DFT results

GGA-PBEsol gives PbCd4Te4Se [Imm2] (remark: doubtful: the cell and its end members may not have kept one structure) an enthalpy of mixing ΔH_mix from the Imm2 end members PbCd₄Te₅ and PbCd₄Se₅ of -0.509 meV atom⁻¹.